hydroxylated m-HfO2(-111) with 2.3 terminal and 2.3 bridging OH groups per nm², band of the skeletal bend at Mo bonded to three Cl and three O (mixed with the skeletal bend at Hf bonded to Cl and six O; one mode per cell) at the reacting site after the step O-H* + MoOCl4 → O-MoOCl3* + HCl, 1.3 nm² cell by r2SCAN+rVV10 (remark: other bonds also changed, which the equation doesn't show; the product may have lower forms) => weight of the assigned motion in the band 51 %
rutile stannic oxide, yttrium replacing tin, charge 0, spin 1/2, about Cs symmetry, nucleus: Sn with 6 O at 1.99 to 2.14 Å, 2.14 Å from the atom with the most spin by DD-PBE0 on HSE06 geometries => atomic spin population (Voronoi partitioning) -0.006 electrons
dissociation of adsorbed CH3CH2OH into CH3CHOH* and H* on Ru(0001) bearing 1.3 2,4-dimethylpentadienyl per nm², 1.59 nm² cell, dmpd: 2,4-dimethylpentadienyl by optB88-vdW//rev-vdW-DF2 (remark: the same calculation in rev-vdW-DF2 missed its lab check on clean surfaces' barriers; the clean surface's cell may differ in width) => coverage-induced shift of the transition-state energy from its clean-surface value, both relative to the gas phase 0.16 eV
the aqueous cleavage of the Hf-O bond of Hf(OH)3-OHf(OH)3 (a cluster model of HfO2) by HF2⁻, 4 further explicit waters, etchant at 1 mol/L, a path on which the metal first binds the new group by LC-ωPBE-D3(BJ)/SMD//B3LYP-D4 (remark: this method missed its lab check; the change with temperature is unreliable; the metal has fewer neighbors than in many solids, so may react far more easily than its film; the metal may hold too few waters; ωB97M-V's barriers on metals are below measured ones; forms with a further bridge, which can be much lower, were left out) => per-bond log10 TST rate (rate in s⁻¹) for 1 M etchant at T = 80 °C 4.1
polar o-phase (Pca21) Hf0.5Zr0.5O2(001) with RuAl(110) top and bottom contacts shorted together, 8 cation planes thick, ordered alloy, CsCl-type RuAl strained to fit the film, abrupt single-domain model, polarization counted from cubic fluorite, with 1/2 O removed and 1/2 N added for each outermost cation at its top interface, polarized toward the top interface by spin-polarized r2SCAN+rVV10 on geometries relaxed without spin (remark: not checked against measurements; includes any change in the interface's reconstruction) => energy change from the stoichiometric interface (relative to O2 and N2 at 0 K, uncorrected) 2.49 eV per O replaced
Ti-substituted beta-Ga2O3 (C2/m, Ga-site fraction 1.67%, dopant concentration 6.3×10²⁰ cm⁻³), periodic array of neutral dopants, site beside 6 O, at the undoped r2SCAN lattice, no spin-orbit coupling by DFT (r2SCAN) (remark: not checked against measurements; dopant states pin the Fermi level, so the carrier count is an estimate) => host-core-aligned shift of the valence band maximum (VBM) with doping -0.011 eV, unfolded spectral weight of the valence band maximum 100 %, fraction of the valence band edge state on titanium 0.0 %, exchange splitting of the valence band maximum (minority minus majority spin) 0.000 eV, conduction-band shift ΔE_c relative to the undoped crystal, aligned at the host cores 0.047 eV, unfolded weight at the conduction band edge E_c 98 %
bare Cu(111), C atom (in CH2; bonded to 2 H, and to 3 Cu of the surface) of the adsorbed product of the step Me* → CH2* + H* (earlier: Me is adsorbed alone), coverage 1.14 per nm² by r2SCAN on r2SCAN+rVV10 geometries (remark: the product may have lower forms) => ground-state QTAIM charge of C -0.59 e, atoms-in-molecules (AIM) charge on C with the core vacancy present and its charge counted -1.25 e, Bader electrons gained by the adsorbate upon core-hole creation (overestimates the charge transfer) 0.97
monoclinic ZrO2 (P21/c), Ge on Zr's site next to La on Zr's site, charge 0, spin 1/2, about C1 symmetry, nucleus: Zr with 7 O at 2.06 to 2.21 Å, 2.18 Å from the atom with the most spin by hybrid DFT (HSE06) (remark: a lower, rearranged state exists; the isotropic part is numerically unsure by about 3 MHz; the isotropic part lacks core polarization) => smallest-magnitude principal value of the ⁹¹Zr hyperfine tensor 5.79 MHz, ⁹¹Zr hyperfine interaction tensor eigenvalue of second-largest magnitude 6.25 MHz, zirconium-91 principal hyperfine coupling (largest in magnitude) 7.08 MHz
single Zn adatom at an A step (with a square microfacet) of Ir(111) by transition-state theory on RPBE with r2SCAN+rVV10's prefactor (remark: the same calculation in r2SCAN+rVV10 missed its lab check on barriers; only a scale, as the barrier is under 3 kT) => terrace hopping rate per path at 250 °C 2.4e+11 s⁻¹, terrace hopping rate per path at 400 °C 3.8e+11 s⁻¹
Q³ α-cristobalite SiO2(101) surface (4.9 SiOH nm⁻²), loss peak (mostly the O-H stretch of OH bonded to La) in the infrared difference spectrum (after less before, reacting groups only, field normal to the surface, 20 cm-1 line width) of the step La-O-H* + Hf(NMe2)4 → La-O-Hf(NMe2)3* + HNMe2 (earlier: LaCp3 binds at O-H and loses Cp as CpH, then H2O replaces the grafted group's Cp with OH, releasing CpH (twice)), 1.6 nm² cell by r2SCAN+rVV10 (remark: not checked against measurements; other bonds also changed, which the equation doesn't show; the product may have lower forms) => loss of infrared intensity per cell, expressed as that of a single line of equal height 45 km/mol
amorphous In-Zn oxide (In:Zn = 5:1), O atom (neighbours In at 2.17 Å (which has 5 O), In at 2.20 Å (5 O), In at 2.29 Å (5 O), In at 2.45 Å (5 O); 2.4 Å from the defect) at an O vacancy (charge +2; the missing O was bonded to 3 In; nearest metals In at 2.5 Å, In at 2.6 Å, In at 2.6 Å, In at 3.4 Å and In at 3.4 Å) by r2SCAN with half a core hole (remark: such values missed their lab check; a learned potential made the glass) => O K-edge onset energy relative to that of the same atom in the defect-free cell 0.03 eV, O K-edge absorption centroid shift relative to the same atom without the defect -0.27 eV
reaction Zr(MeCp)2* + H* → Zr(MeCp)* + MeCpH* on Si-terminated ZrSi2(021) (axes c < a < b), MeCpH: 1-methylcyclopentadiene by RPBE//rev-vdW-DF2 (remark: this method puts whole depositions too far uphill) => energy change of the surface reaction, each species adsorbed on its own -0.01 eV
Sr/Nb co-substituted Pca2₁ HfO2 (Sr on 6.25% of cation sites, Nb on 12.5% of cation sites), stress-free, one quasi-random Hf26Nb4Sr2O64 cell by DFT-PBEsol (remark: not checked against measurements) => VRH bulk modulus 197 GPa, modulus of rigidity (Hill average) 96 GPa
Ti5Si3 (P63/mcm), Cr migration by the vacancy mechanism, on Ti's site, paired with a vacancy of Ti by RPBE on r2SCAN geometries (remark: not checked against measurements) => solute–vacancy binding enthalpy at 0 K (positive when the pair is bound) 0.03 eV
amorphous In-Ga-Zn oxide (In:Ga:Zn = 2:3:1), O atom (bonded to 2 Ga; to 3 Ga without the defect; 3.03 Å from the defect) at interstitial H (charge -1; as H on metal; nearest metals Ga at 1.5 Å, Ga at 2.4 Å, Ga at 2.8 Å, Ga at 3.1 Å and Ga at 3.3 Å) by HSE06 on r2SCAN geometries (remark: such values missed their lab check; a learned potential made the glass; usually not the lowest form at this charge; includes a lasting rearrangement of the glass) => C_Q(¹⁷O) -4.82 MHz
silicon (Si), substitutional arsenic neighboring substitutional tellurium, net spin 1 μB at charge +2 and 0 μB at charge +1 by DD-r2SCAN (remark: it has rearranged away from the named sites; the pair isn't bound at some charges; other motions may carry the capture; one vibration describes it poorly; such barriers missed their lab check, and real ones can be far lower) => Marcus electron-capture barrier, q = +2 0.38 eV